Computed values

GGA-PBEsol gives tetragonal yttrium ruthenium germanide YRu2Ge2(100) surface (I4/mmm, No. 139) (t_film = 8.4 Å) a surface energy γ of 2.15 J/m^2.
GGA-PBEsol predicts that hexagonal zirconium manganese aluminum silicide Zr3MnAl3Si2(10-10) surface (P-62m, No. 189) (t_film = 22.7 Å) has an electronic density of states near the Fermi level (within about 0.2 eV) of 0.522 states/eV per atom.
SOGGA gives a neutral V_Sn center (site 1 of 2) in trigonal titanium tin platinum selenide TiSn2Pt2Se10 (P3m1, No. 156) (45-atom supercell, elemental reference states) (remark: doubtful: it includes the strain energy of another functional's geometry) a defect formation energy of 2.88 eV.
HISS predicts that a (110)-oriented film of MgZrZn2 intermetallic (thickness ≈ 9 Å) has an electronic density of states near the Fermi level (within about 0.2 eV) of 0.457 states/eV per atom.
vdW-DF2 gives monoclinic tin selenide Sn3Se4(001) surface (C2/m, No. 12) (t_film = 18.6 Å) (remark: doubtful: it includes the strain energy of another functional's geometry) a surface energy γ of 0.42 J/m^2.
r2SCAN meta-GGA gives monoclinic rubidium oxide RbO3(001) surface (P21/c, No. 14) (t_film = 3.7 Å) an E_vac − E_VBM of 4.18 eV.
HISS predicts that the (010) surface of Cu2SiTe3 (Cc) (12.5 Å film) has a CBM depth below vacuum of 5.10 eV.
TM predicts that an As_Sn center (next to 2 Ge and 2 Si) in monoclinic ordered Sn0.25Ge0.625Si0.125 (Pm, No. 6) (12.5% As substitution) has an electronic density of states near the Fermi level (within about 0.4 eV) of 0.190 states/eV per atom.
r2SCAN meta-GGA gives a neutral Ta vacancy in TaTi3C4 (Pm-3m) (32-atom cell) a mean outward relaxation of the nearest neighbours around the defect of 0.051 Å and a displacement d_max of the most displaced host atom of 0.051 Å.
HSE06 hybrid DFT predicts that a (11-20) slab of trigonal RhCo2Ni intermetallic (P3m1, No. 156) (t_film = 6.4 Å) has a vacuum work function of 4.27 eV.
HSEsol predicts that hexagonal YTlSeTe(11-20) surface (P-6m2, No. 187) (t_film = 6.3 Å) has a CBM depth below vacuum of 2.78 eV.
N12 predicts that As substituting for Po (6-fold site) in RaPo3 (P4/mbm) (1 in 24) (remark: doubtful: it includes the strain energy of another functional's geometry) has a substitutional energy of 0.96 eV.
r2SCAN meta-GGA gives a (110) film of Pd8Cu (about 12 Å thick ({100} on the underlying cubic axes), with Au for the outermost Pd) a vacuum work function of 5.19 eV.
r2SCAN meta-GGA gives Ga substituting for Sn in Pt2SnSi2 (P63/mmc) (1 in 8) a substitutional energy of -0.26 eV.
r2SCAN meta-GGA gives trigonal ordered In0.5Ga0.5P(11-20) surface (P3m1, No. 156) (t_film = 6.0 Å) a CBM depth below vacuum of 4.38 eV.
r2SCAN meta-GGA gives a neutral Hf vacancy (site 2 of 2) in Hf2TiVO8 (Pmmm) (36-atom cell, from the pure elements) (remark: doubtful) a defect formation energy of 12.46 eV.
r2SCAN+rVV10 gives a Mg_V center (site 1 of 2) in rhombohedral manganese vanadium zirconium oxide MnV2ZrO6 (R3, No. 146) (site fraction 1/8) a M_tot per cell of 7 Bohr magnetons and a maximum atom-resolved spin moment of 4.258 Bohr magnetons.
GGA-PBEsol predicts that HfNbO4 (P-421m) has an electronic density of states near the Fermi level (within about 0.4 eV) of 0.553 states/eV per atom.
HSE06 hybrid DFT gives a Ru_Fe center (site 1 of 2) in hexagonal iron aluminum germanide Fe6AlGe (P-6m2, No. 187) (site fraction 1/18) an electronic density of states near the Fermi level (within about 0.4 eV) of 0.355 states/eV per atom, a spin polarization around the Fermi energy of -32.23 %, a M_tot per cell of 48.23 Bohr magnetons and a maximum atom-resolved spin moment of 3.040 Bohr magnetons.
GGA-PBEsol predicts that Mn2FeB2 (P4/mbm) (remark: without LO-TO splitting) has an ω_max(Γ) of 739 cm^-1.
r2SCAN meta-GGA gives the (001) surface of MgMnF4 (C2/c) (3.6 Å film) a CBM depth below vacuum of 2.55 eV.
DFT-LDA gives the (100) surface of AgCd2AlSe4 (I-42m) (15.0 Å film) a theoretical smallest direct gap of 0.780 eV.
HSE06@PBE gives In substituting for Al in zinc-blende AlAs (F-43m) (1 in 16) a theoretical largest energy gap near the Fermi level of 2.085 eV and a theoretical gap between the highest occupied and lowest unoccupied levels of 2.085 eV. Experiment gives undoped AlAs (zincblende, F-43m) a band gap of 2.15 eV (298 K).
r2SCAN meta-GGA gives monoclinic MgMnBi2S4Br2 (C2/m, No. 12) (remark: not the ground state) a maximum atom-resolved spin moment of 4.474 Bohr magnetons.